Simulation summary

1. Ca3Ag2Zn (P2/m): GGA-PBEsol theoretical band-gap energy 0.00 eV
2. Ca2La4Sn2ON (I4/mmm): r²SCAN mean density of states in a window of roughly ±0.2 eV centred on EF 0.641 states/eV per atom
3. Sb4O2S2TeSe (Cm), -1% uniaxial strain parallel to [010]: r²SCAN+D3(BJ) theoretical minimum direct band gap 0.898 eV
4. ordered Sn0.5Ge0.5Se0.5Te0.5 (R3m), P = 1 GPa: r²SCAN atomic volume 27.4 A^3/atom
5. Mg3HgS2Te2 (P3m1): OFR2 conduction-band effective mass 0.16 m₀
6. ordered InAs0.6Sb0.4 (R3m): PET-OMAD-S (machine-learned potential) (remark: without LO-TO splitting) highest Γ-point phonon frequency 212 cm^-1
7. AgIn3Sb2Te2 (P-4m2): optB88-vdW (remark: without LO-TO splitting) highest Γ-point phonon frequency 170 cm^-1
8. SrAuGe3 (I4mm): HSE mean density of states in a window of roughly ±0.2 eV centred on EF 0.189 states/eV per atom
9. CaPt3B (P4mm): GGA-PBEsol frequency of the lowest Γ-point optical mode (negative values denote imaginary frequencies) 95.87 cm^-1
10. SrCrF6 (P312): GGA-PBEsol formation energy from the elements -3.03 eV per atom
11. HfMoSe2Te2 (P-3m1), in the HfZrSe2Te2 lattice: r²SCAN+rVV10 (remark: without LO-TO splitting) highest Γ-point phonon frequency 231 cm^-1
12. ordered CuIn0.5Ga0.5Se0.5S1.5 (Cm): GGA-PBEsol B0 78 GPa
13. NiAu3 (P4/mmm), -4.5% biaxial strain in the (001) plane: EAM (force field) atomic volume 15.3 A^3/atom
14. Na2AcYSe4 (P2/m): r²SCAN static dielectric constant 14.2
15. ordered SnS0.4Te0.6 (Cm), -1% (001) biaxial strain: SevenNet-0 (machine-learned potential) (remark: doubtful: it relaxed to a cell whose proportions differ from the given one's by over 8%) frequency of the lowest Γ-point optical mode (negative values denote imaginary frequencies) 26.98 cm^-1
16. CsMgAgTe2 (I-4m2): PET-OMAD-S+D3(BJ) (machine-learned potential) (remark: without LO-TO splitting) highest Γ-point phonon frequency 262 cm^-1
17. cinnabar-type HgO: rev-vdW-DF2 frequency of the lowest Γ-point optical mode (negative values denote imaginary frequencies) 38.69 cm^-1, κL perpendicular to c at 300 K 1.212 W/m-K
18. B2 CoFe: LDA net spin moment 2.16 μ_B/atom; vs measured: saturation moment per atom 2.4 μB (nearly complete atomic order)
19. Ba2Ag5YSe5S (Cm): r²SCAN (remark: without LO-TO splitting) highest Γ-point phonon frequency 234 cm^-1
20. Mg2BiS (R-3m): AM05 mean density of states in a window of roughly ±0.2 eV centred on EF 0.227 states/eV per atom, average band velocity magnitude at EF 8.979 10⁵ m/s
21. Au6Sn2Bi3Sb (Amm2): r²SCAN formation energy from the elements -0.01 eV per atom
22. Ti2TaSi3 (Pmmm): GGA-PBEsol mean density of states in a window of roughly ±0.2 eV centred on EF 0.640 states/eV per atom, direction-averaged ρλ 8.160 10⁻¹⁶ Ω m²
23. CaTlO6Cl (P312): MACE-MPA-0 (machine-learned potential) (remark: without LO-TO splitting) highest Γ-point phonon frequency 618 cm^-1
24. CuNiSn (P4/nmm): GGA-PBEsol (remark: without LO-TO splitting) highest Γ-point phonon frequency 233 cm^-1
25. LaYAgMg (P4mm): r²SCAN atomic volume 27.4 A^3/atom
26. RuAl2 (I4/mmm), -2.25% strain along [110], no Poisson relaxation: GGA-PBEsol (remark: without LO-TO splitting) highest Γ-point phonon frequency 458 cm^-1
27. ordered Sr0.5Ca0.5Sb2 (P-1): r²SCAN theoretical band-gap energy 0.00 eV
28. MgTe (Fm-3m): r²SCAN directionally averaged lattice thermal conductivity κL at 300 K 4.942 W/m-K, lattice thermal conductivity (κxx + κyy + κzz)/3 at 300 K with one isotope per element 5.026 W/m-K
29. HfTa3Nb4 (P4/mmm): HISS theoretical band-gap energy 0.00 eV
30. SiC (Cmmm), P = 4 GPa: r²SCAN+D3(BJ) theoretical band-gap energy 0.00 eV; vs measured: SiC (3C) at ambient pressure: band gap 2.3 eV (indirect; same value listed for 0 K and room temperature)
31. Sr4H3F5 (P-43m): GGA-PBEsol formation energy from the elements -2.68 eV per atom
32. Zr4C3O (Cmmm), on the lattice of Ti4C3O: HSE theoretical band-gap energy 0.00 eV